Computed values

Formula	Space group	Case	Functional	Result
Cd3BeS2Te2	#6	biaxially strained by +1.5% in the (001) plane	HSE	longest Te–neighbour distance in the first coordination sphere 2.908 Å; ε_⊥ (normal to the (001) plane) -1.049 %
C2N2Te	#64	external pressure of 4.5 GPa	HSE06+D3	longest Te–neighbour distance in the first coordination sphere 2.073 Å; (V − V_0)/V_0 -22.34 %
ordered Cd0.25Hg0.75Te	#31	biaxially strained by -2.25% in the (001) plane	r²SCAN	longest Te–neighbour distance in the first coordination sphere 2.834 Å; ε_⊥ (normal to the (001) plane) 1.702 %
SnPb2TeO4Br2	#38	biaxially strained by +2.4% in the (100) plane	HSE	longest Te–neighbour distance in the first coordination sphere 1.995 Å; ε_⊥ (normal to the (100) plane) -0.848 %
diindium tritelluride (In2Te3)	#36	biaxially strained by +0.5% in the (001) plane	HSE06+D3	longest Te–neighbour distance in the first coordination sphere 3.073 Å
AcLaTl2Te3Se	#12	biaxially strained by -1% in the (001) plane	HSE	longest Te–neighbour distance in the first coordination sphere 3.499 Å; ε_⊥ (normal to the (001) plane) 0.903 %
C5H10N2Te2	#15	external pressure of 2 GPa	r²SCAN+D3(BJ)	longest Te–neighbour distance in the first coordination sphere 2.236 Å; (V − V_0)/V_0 -10.94 %
PdTe2Br6	#2	external pressure of 2 GPa	rVV10	longest Te–neighbour distance in the first coordination sphere 2.607 Å; (V − V_0)/V_0 -9.600 %
Be2Zn2STe3	#25	external pressure of 1.5 GPa	HSE	longest Te–neighbour distance in the first coordination sphere 2.592 Å; (V − V_0)/V_0 -2.292 %
Mo3PtS7Te	#6	-1.2% uniaxial strain parallel to [100]	r²SCAN+D3(BJ)	longest Te–neighbour distance in the first coordination sphere 2.719 Å; average lateral strain 0.255 %
PbCd2STe2	#44	-	HSE	longest Te–neighbour distance in the first coordination sphere 3.118 Å
GeBi2S2Te2	#44	external pressure of 4 GPa	r²SCAN	longest Te–neighbour distance in the first coordination sphere 3.221 Å; (V − V_0)/V_0 -9.071 %
Sc2Se2Te	Immm	-0.5% biaxial strain in the (001) plane	HSE	longest Te–neighbour distance in the first coordination sphere 2.900 Å; ε_⊥ (normal to the (001) plane) 0.391 %
Fe2PdPtTe8	#12	+2% equibiaxial strain in (001), other strain components zero	GGA-PBEsol	longest Te–neighbour distance in the first coordination sphere 2.747 Å
Be4Mg2SeTe5	#8	external pressure of 3 GPa	r²SCAN	longest Te–neighbour distance in the first coordination sphere 2.725 Å; (V − V_0)/V_0 -5.029 %
Zn4HgSeTe4	P1	+0.8% biaxial strain in the (001) plane	HSE	longest Te–neighbour distance in the first coordination sphere 2.829 Å; ε_⊥ (normal to the (001) plane) -0.743 %